{"compound": "aluminum oxide chloride", "space_group": "Pmmn", "system": "two-dimensional (2D) nanosheet, 1 layer", "method": "rev-vdW-DF2", "electron affinity [eV]": 2.22}